DFT results

With LDA, we obtain for PoTeSe4 (P2/m) a GH of 18.62 GPa, a Young's modulus (Voigt–Reuss–Hill average) of 48.18 GPa, a maximum zone-centre phonon frequency ω_max of the modelled cell of 210.0 cm⁻¹, a mixing energy relative to TeSe2 and PoSe2 in the R-3m structure of 1.608 meV atom⁻¹ and a VRH Poisson's ratio of 0.294.
With EAM (force field), we obtain for AlPdPt2 (P4/mbm) (remark: doubtful) a GH of 58.69 GPa, a Young's modulus (Voigt–Reuss–Hill average) of 162.2 GPa, a second-order elastic constant C11 of 285.4 GPa, a second-order elastic constant C12 of 202.5 GPa, a second-order elastic constant C13 of 202.6 GPa and a second-order elastic constant C33 of 278.5 GPa.
With LDA, we obtain for half-Heusler lithium zinc arsenide a GH of 47.48 GPa, a Young's modulus (Voigt–Reuss–Hill average) of 115.0 GPa, a second-order elastic constant C11 of 118.6 GPa, a second-order elastic constant C12 of 40.17 GPa and a second-order elastic constant C44 of 53.95 GPa.
With PBEsol, we obtain for SnHf3S8 (P2) a GH of 37.79 GPa, a Young's modulus (Voigt–Reuss–Hill average) of 97.64 GPa, a maximum zone-centre phonon frequency ω_max of the modelled cell of 387.5 cm⁻¹, a mixing energy relative to SnS2 and HfS2 in the Pbcn structure of 5.215 meV atom⁻¹, a VRH Poisson's ratio of 0.292 and a polycrystalline longitudinal sound velocity of 4.687 km/s.
Calculations on ordered Hg0.5Cd0.25Zn0.25Te (I-4) with PET-OMAD-S (machine-learned potential) yield a GH of 14.18 GPa, a Young's modulus (Voigt–Reuss–Hill average) of 38.25 GPa, a second-order elastic constant C11 of 53.04 GPa, a second-order elastic constant C12 of 36.90 GPa, a second-order elastic constant C13 of 36.98 GPa and a second-order elastic constant C33 of 52.96 GPa.
Calculations on HfPbSe3 (P-1) with PET-MAD-S 1.6 (machine-learned potential) yield a GH of 13.48 GPa, a Young's modulus (Voigt–Reuss–Hill average) of 34.16 GPa, a VRH Poisson's ratio of 0.267, a polycrystalline longitudinal sound velocity of 2.425 km/s, a transverse wave speed cT in a polycrystalline solid of 1.368 km/s and a Debye temperature (elastic) of 148.0 K.
Calculations on InSi2HS (P3m1) with rev-vdW-DF2 yield a GH of 21.85 GPa, a Young's modulus (Voigt–Reuss–Hill average) of 52.81 GPa, a second-order elastic constant C11 of 110.5 GPa, a second-order elastic constant C12 of 29.15 GPa and a second-order elastic constant C13 of 11.81 GPa.
With PET-OMat-S (machine-learned potential), we obtain for B7N6Sb (R3m) (remark: doubtful: the cell is unstable against strain in DFT) a GH of 161.7 GPa, a Young's modulus (Voigt–Reuss–Hill average) of 399.3 GPa, a second-order elastic constant C11 of 662.9 GPa, a second-order elastic constant C12 of 141.8 GPa, a second-order elastic constant C13 of 33.41 GPa and a second-order elastic constant C33 of 544.7 GPa.
With MACE-MPA-0 (machine-learned potential), we obtain for Sn2InFe3 (P6/mmm) (remark: not the ground state) a GH of 45.22 GPa, a Young's modulus (Voigt–Reuss–Hill average) of 116.6 GPa, a second-order elastic constant C11 of 160.9 GPa, a second-order elastic constant C12 of 79.35 GPa, a second-order elastic constant C13 of 45.18 GPa and a second-order elastic constant C33 of 171.5 GPa.
Calculations on Au5Cr (P4/mmm) with MACE-MPA-0 (machine-learned potential) (remark: not the ground state) yield a GH of 21.61 GPa, a Young's modulus (Voigt–Reuss–Hill average) of 61.35 GPa, a second-order elastic constant C11 of 142.3 GPa, a second-order elastic constant C12 of 110.6 GPa, a second-order elastic constant C13 of 125.1 GPa and a second-order elastic constant C33 of 143.3 GPa.
Calculations on ZnAg2Sr (R3m) with MACE-MPA-0 (machine-learned potential) yield a GH of 14.13 GPa, a Young's modulus (Voigt–Reuss–Hill average) of 37.17 GPa, a second-order elastic constant C11 of 74.24 GPa, a second-order elastic constant C12 of 33.77 GPa, a second-order elastic constant C13 of 18.45 GPa and a second-order elastic constant C33 of 37.37 GPa.
Calculations on L10 titanium aluminide with PET-OMAD-S (machine-learned potential) yield a GH of 62.60 GPa, a Young's modulus (Voigt–Reuss–Hill average) of 157.1 GPa, a second-order elastic constant C11 of 171.3 GPa, a second-order elastic constant C12 of 59.09 GPa, a second-order elastic constant C13 of 83.79 GPa and a second-order elastic constant C33 of 167.8 GPa. When TiAl (L1_0 (gamma), P4/mmm) is measured, the Young's modulus is 176.9 GPa (polycrystal, 298 K, single-phase, composition off-stoichiometric, as extruded, tensile test). When TiAl (γ, P4/mmm) is measured, the shear modulus is 70.1 GPa.